Calculated properties

BeMg₂Te₃ in Cmc2₁; r²SCAN+rVV10; elastic shear modulus 18 GPa; modulus of elasticity 49 GPa
Y₂LaSbN in Cmcm; r2SCAN; bulk modulus 81 GPa
CdSiP₂ in Pca2₁; HSE06; computed bandgap energy 2.22 eV; vs expt.: CdSiP2 (chalcopyrite, I-42d): band gap = 2.3 eV
Pb₄InZr₂₇Ba₄ in Cmm2; r2SCAN; volume 28.3 Å³ per atom
AlZn₂CuSe₄ in I4̄2m; r²SCAN+rVV10; formation energy per atom -0.78 eV per atom
NbTiO₄ in P2₁; r2SCAN; formation energy per atom -3.05 eV per atom
NbInRa₂O₆ in Fm3̄m; r2SCAN; bulk modulus 151 GPa
DyNi2P2 in I4/mmm, (103) surface; RPBE; adsorption energy of atomic hydrogen at the GGA-RPBE level 0.30 eV; adsorption energy of atomic nitrogen at the GGA-RPBE level -0.12 eV; RPBE adsorption energy of H relative to that of N 0.42 eV